Calculated properties

r2SCAN+rVV10 gives orthorhombic SbBrF<sub>2</sub> (space group Ama2) a V/N of 21.4 Å³/atom.
r2SCAN+rVV10 gives Bi2OS2 (space group P4/nmm) a DOS effective mass of electrons m<sub>de</sub> of 1.47 mₑ, an effective electron mass m<sub>n</sub>* in the direction of lowest mass of 0.17 mₑ, an effective electron mass m<sub>n</sub>* in the direction of largest mass of 22.98 mₑ, a vertical energy gap from the conduction band edge to the next band up of 0.12 eV, a valence-band DOS effective mass of 1.18 mₑ and a smallest principal effective mass of holes of 0.14 mₑ.
r2SCAN+rVV10, averaged at 300 K predicts that tetragonal K<sub>2</sub>MnSbCl (space group P4/nmm) has an average effective mass of holes of 0.58 mₑ.
r2SCAN+rVV10 gives tetragonal KBa<sub>4</sub>BiP<sub>2</sub> (space group I4/mcm) a formation energy of -1.11 eV atom⁻¹.
r²SCAN predicts that ThMg2 (space group Fd-3m) has a net magnetic moment μ of 0.00 Bohr magnetons per atom.
HSE gives hexagonal Ca<sub>4</sub>Cu<sub>3</sub>In<sub>2</sub>P<sub>5</sub> (space group P-6m2) a V/N of 20.9 Å³/atom.
r²SCAN gives orthorhombic Mg<sub>3</sub>Pd<sub>2</sub>AuH<sub>3</sub> (space group Pmmm) a net magnetic moment μ of 0.00 Bohr magnetons per atom.
r2SCAN+rVV10 gives Ba2LuBiO6 (space group Fm-3m) a calculated smallest valence-to-conduction band separation at the same k-point of 2.52 eV.
DD-r2SCANH with spin-orbit coupling predicts that K3Ag3P2 (space group R-3m) has a calculated band-gap energy of 2.09 eV.
r²SCAN predicts that monoclinic Li<sub>5</sub>TaO<sub>5</sub> (space group C2/m) has a V/N of 9.7 Å³/atom.
r2SCAN+rVV10 predicts that tetragonal Cs<sub>2</sub>SrCl<sub>4</sub> (space group I-42d) has a net magnetic moment μ of 0.00 Bohr magnetons per atom.
r²SCAN gives tetragonal TiMoH<sub>4</sub> (space group P4/mmm) (remark: the magnetic order is undecided) a largest site-resolved magnetic moment of 0.05 μB, a net magnetization of 0.03 T, a magnitude of the spin polarisation P at the Fermi energy of 1 % and a lowest energy among non-FM spin configurations, referenced to FM of 0.0 meV per magnetic atom.
r²SCAN gives monoclinic LaTaON<sub>2</sub> (space group C2) a calculated band-gap energy of 1.32 eV. When LaTaON2 (perovskite) is measured, the optical gap is 2.0 eV (powder, from absorption onset wavelength, diffuse reflectance).
r²SCAN gives tetragonal Tl<sub>2</sub>PbSb (space group P4/nmm) a V/N of 31.0 Å³/atom.
r2SCAN+rVV10 gives rhombohedral Hf<sub>2</sub>SnN<sub>3</sub> (space group R-3m) a net magnetic moment μ of 0.00 Bohr magnetons per atom.
r2SCAN+rVV10 gives tetragonal PtHgBi<sub>2</sub> (space group P4/mmm) a formation energy of -0.04 eV atom⁻¹.
anisotropic Eliashberg theory in r2SCAN gives cubic NaSrPtH<sub>6</sub> (space group F-43m) an anisotropic Eliashberg T<sub>c</sub> (r2SCAN) of 0.5 K.
r²SCAN predicts that triclinic Na<sub>2</sub>Sr(CO<sub>3</sub>)<sub>2</sub> (space group P1) has a ρ<sub>calc</sub> of 3.19 g cm⁻³, an E<sub>compound</sub> − E<sub>competing</sub> phases of 16 meV per atom and a cohesive energy (E<sub>coh</sub>) of 5.42 eV atom⁻¹.
r2SCAN+rVV10 predicts that AgHgScI6 (space group P312) has a DOS effective mass of electrons m<sub>de</sub> of 0.24 mₑ, an effective electron mass m<sub>n</sub>* in the direction of lowest mass of 0.23 mₑ, an effective electron mass m<sub>n</sub>* in the direction of largest mass of 0.29 mₑ, a vertical energy gap from the conduction band edge to the next band up of 1.39 eV, a valence-band DOS effective mass of 0.97 mₑ and a smallest principal effective mass of holes of 0.58 mₑ.
r²SCAN predicts that monoclinic Be<sub>2</sub>PtSe<sub>3</sub> (space group Cc) has a net magnetic moment μ of 0.00 Bohr magnetons per atom.
r²SCAN predicts that orthorhombic ZnSeO<sub>4</sub> (space group Cmcm) has a ρ<sub>calc</sub> of 4.75 g cm⁻³, an E<sub>compound</sub> − E<sub>competing</sub> phases of -34 meV per atom and a cohesive energy (E<sub>coh</sub>) of 3.59 eV atom⁻¹.
r2SCAN+rVV10 gives tetragonal Ag<sub>2</sub>PbZnS<sub>4</sub> (space group I-4) a formation energy of -0.35 eV atom⁻¹.
r²SCAN predicts that cubic Pr<sub>2</sub>CuIn (space group Fm-3m) has a formation energy of -0.31 eV atom⁻¹.
derived from VASP (r2SCAN) and from harmonic phonons (PBEsol) predicts that NbBe2B2 (space group I4/mmm) has a PBEsol harmonic phonon heat capacity per unit volume at 298 K of 3.04 MJ/(m³·K).
vdW-DF3-opt2 gives tetragonal CdBeTe<sub>2</sub> (space group I-42d) a net magnetic moment μ of 0.00 Bohr magnetons per atom.
PBE0 predicts that spinel Na<sub>2</sub>WO<sub>4</sub> has a formation energy of -2.17 eV atom⁻¹. In experiments on it, the formation enthalpy is -1547 kJ/mol (cubic, 298 K).
r2SCAN+rVV10 with independent particles and HSE06's gap, at long wavelengths gives hexagonal K<sub>4</sub>ZnPF<sub>3</sub> (space group P6<sub>3</sub>/mmc) an independent-particle birefringence Δn in the long-wavelength limit of 0.279 and a long-wavelength refractive index (IPA) of 1.89.
r2SCAN+rVV10 with independent particles and G0W0's gap, where absorption reaches 1 per μm predicts that tetragonal LiAlSn<sub>2</sub>As<sub>4</sub> (space group I-4) (gap: G0W0, wavelength: 589, thickness: 100) has an E(α = 1 μm⁻¹) of 1.54 eV.
GGA-PBEsol predicts that tetragonal Na<sub>2</sub>Au (space group I4/mcm) has a line resistivity at 8 nm linewidth and 300 K (square cross-section) of 7.0 μΩ·cm.
r2SCAN, at 300 K with vibrations gives CaBe2P2 (space group P-3m1) a r2SCAN volume at 300 K including vibrational effects of 16.25 Å³/atom.
HSE predicts that rhombohedral LiTaS<sub>2</sub> (space group R3m) has a calculated band-gap energy of 1.20 eV.
r²SCAN predicts that hexagonal ThZnGe (space group P6<sub>3</sub>/mmc) has a net magnetic moment μ of 0.00 Bohr magnetons per atom.